Simulation summary

| Crystal | Space group | Case | Theory | Remark | Formation energy E$_{f}$ [eV] |
|---|---|---|---|---|---|
| Y2ZrInO | P4/mmm, #123 | neutral zirconium vacancy, vs. pure elements, 30 atoms/cell | optB88-vdW | doubtful: it includes the strain energy of another functional's geometry | 0.48 |
| In3Ga3AlSb7 | Cm | neutral H interstitial, 42-atom cell, from the pure elements | hybrid DFT (HSE06) | - | 1.40 |
| Co$_{8}$Cu | I4/mmm | V$_\text{Co}^{0}$ center (next to 11 Co and 1 Cu), in the copper-rich limit, using a cell of 27 atoms | WC | doubtful: it includes the strain energy of another functional's geometry | 2.21 |
| Au3VSe4 | P-43m | neutral Au vacancy, 32-atom cell, from the pure elements | DFT-LDA | doubtful: it includes the strain energy of another functional's geometry | -0.48 |
| ordered In$_{0.625}$Al$_{0.375}$Sb | Pm | V$_\text{Sb}^{0}$ center (site 5 of 8), 32-atom supercell, elemental reference states | MS-PBEl | doubtful: it includes the strain energy of another functional's geometry | 2.26 |
| TlCdCrCl$_{6}$ | P312 | V$_\text{Cl}^{0}$ center, 27-atom supercell, elemental reference states | DFT (PBEsol) | - | 2.32 |
| ordered Hf$_{2.5}$Ti$_{0.5}$CN$_{2}$ | P-3m1 | V$_\text{N}^{0}$ center (site 2 of 2), 36-atom supercell, elemental reference states | MACE-MPA-0 (machine-learned potential) | - | 3.31 |
| Co$_{5}$Ge | Cmmm | O$_\text{i}^{0}$ center, in the cobalt-rich limit, using a cell of 36 atoms | r2SCAN+rVV10 | doubtful: it includes the strain energy of another functional's geometry | 0.48 |
| ordered MoS$_{0.5}$Te$_{1.5}$ | P3m1 | O$_\text{i}^{0}$ center, 24-atom supercell, elemental reference states | DFT-LDA | doubtful: it includes the strain energy of another functional's geometry | -0.10 |
| MnHgSe$_{2}$ | P6$_{3}$/mmc | V$_\text{Mn}^{0}$ center, 32-atom supercell, elemental reference states | MACE-MPA-0 (machine-learned potential) | - | 2.64 |
| Mo$_{7}$Ni | Im-3m | V$_\text{Mo}^{0}$ center (next to 8 Mo), in the molybdenum-rich limit, using a cell of 32 atoms | r2SCAN+SOC | - | 2.93 |
| K$_{4}$GaBr$_{5}$ | I4 | V$_\text{Br}^{0}$ center (5-fold site), 30-atom supercell, elemental reference states | SevenNet-l3i5 (machine-learned potential) | doubtful | 2.21 |
| Ag$_{4}$GaSn | C2/m | Sn$_\text{i}^{0}$ center, 24-atom supercell, elemental reference states | DFT (PBEsol) | - | 1.36 |
| SrPb2O2Cl2 | C2/m | neutral O vacancy, 28-atom cell, from the pure elements | hybrid DFT (HSE06) | doubtful: it includes the strain energy of another functional's geometry | 3.76 |
| Mg$_{14}$CrGa | P-6m2 | V$_\text{Mg}^{0}$ center (next to 2 Ga and 10 Mg), 32-atom supercell, elemental reference states | DFT (r2SCAN) | doubtful | 0.99 |
| Ba$_{2}$TiSe$_{4}$ | P2$_{1}$/m | V$_\text{Ba}^{0}$ center (11-fold site), 28-atom supercell, elemental reference states | r2SCAN+D3(BJ)-ATM | doubtful: it includes the strain energy of another functional's geometry | 7.61 |
| Fe$_{6}$AlGe | P-6m2 | Ge$_\text{Fe}^{0}$ center (site 2 of 2), 24-atom supercell, elemental reference states | DFT (r2SCAN) | - | 0.86 |
| half-Heusler ZrIrAs | F-43m | neutral As vacancy, 48-atom cell, from the pure elements | hybrid DFT (HSE06) | doubtful: it includes the strain energy of another functional's geometry | 5.56 |
| Ta$_{5}$MoN$_{6}$ | P31m | V$_\text{Ta}^{0}$ center (6-fold site), 36-atom supercell, elemental reference states | DFT (PBEsol) | - | 2.17 |
| Sc$_{3}$InS | Pm-3m | V$_\text{Sc}^{0}$ center, 40-atom supercell, elemental reference states | MACE-MPA-0 (machine-learned potential) | - | 1.06 |
| ordered In$_{0.875}$Ga$_{0.125}$As$_{0.125}$Sb$_{0.875}$ | P1 | V$_\text{In}^{0}$ center (site 1 of 7), 48-atom supercell, elemental reference states | AM05 | doubtful: it includes the strain energy of another functional's geometry | 2.05 |
| K$_{2}$MgC$_{2}$O$_{6}$ | R-3m | V$_\text{C}^{0}$ center, 33-atom supercell, elemental reference states | DFT (r2SCAN) | doubtful: it includes the strain energy of another functional's geometry | 10.12 |
| Ba$_{2}$HgSb$_{2}$ | Cmc2$_{1}$ | V$_\text{Hg}^{0}$ center, 30-atom supercell, elemental reference states | r2SCAN+rVV10 | doubtful: it includes the strain energy of another functional's geometry | 1.74 |
| LaNiSiN | P4/nmm | neutral La vacancy, 32-atom cell, from the pure elements | r2SCAN+rVV10 | doubtful | 5.12 |